DFT results

Formula  Symmetry  Method  Density [g/cm³]  Energy above competing phases [meV/atom]  Cohesive energy [eV/atom]  States at Fermi level [per eV per atom]
NaZr6Co3NiSiAs6  P3m1  DFT-r2SCAN  6.33  71  5.14  0.11